Computed values

HSE06+D3 gives a free-standing 2D crystal of AgInP2Se6 (P-31c, No. 163) (4 monolayers) a calculated smallest direct gap of 1.806 eV.

rev-vdW-DF2 gives a neutral antimony interstitial in Ba6RhSb2 (P31m, No. 157) (27-atom simulation cell, with respect to the elemental phases) (remark: doubtful: it includes the strain energy of another functional's geometry) a formation energy of -1.47 eV.

PBEsol predicts that manganese at the iron position in FePdRhZn (F-43m, No. 216) (1-in-8 replacement) has a density of states within about 0.4 eV of the Fermi level of 0.681 states/eV per atom, a spin polarisation near the Fermi level of -66.72 %, a net spin moment of the cell of 32.45 μB and a largest spin moment on one atom of 3.781 μB.

PBEsol predicts that FeMoNiRh (I-4m2, No. 119) (remark: without LO-TO splitting) has a highest zone-center phonon of 261 cm-1.

PET-MAD-S 1.6 (machine-learned potential) predicts that the (110) surface of Mg3BN3 (P4/mmm) (10.9 Å film) has a surface energy of 0.85 J/m2.

MS0 gives In5PAs4 (Imm2) (remark: doubtful: it includes the strain energy of another functional's geometry) a formation energy of -0.26 eV/atom.

r2SCAN gives yttrium at the platinum position in PtTi3 (Pm-3n, No. 223) (1-in-8 replacement) a substitution energy of 4.92 eV.

PBEsol predicts that Sr3RhIn3Sn2 (P-62m) has a bulk modulus of 50 GPa.

TM gives iridium at the cobalt position in Cl3Co (C2/m, No. 12) (1-in-8 replacement) a calculated widest gap near the Fermi level of 1.111 eV and a calculated gap between filled and empty levels of 1.111 eV.

PBEsol predicts that selenium at the phosphorus position in As3Mg2PSi2 (C2, No. 5) (1-in-4 replacement) has a substitution energy of 0.48 eV.

MEAM (force field) predicts that the Ag3Cu7 (110) surface (P4mm, No. 99) (5.8 Å thick film) has a surface energy of 1.11 J/m2.

r2SCAN gives the AlNi5 (10-10) surface (P-62m, No. 189) (14.9 Å thick film) a work function of 4.30 eV.